Computed values

Al₂Ge₃N₄ (P1, No. 1) | DFT (r2SCAN) | volume: 13.2 Å³ per atom
Zr2Co3RhIn2 (Pn-3m) | DFT (r2SCAN) | shear modulus: 78 GPa | Young's modulus: 199 GPa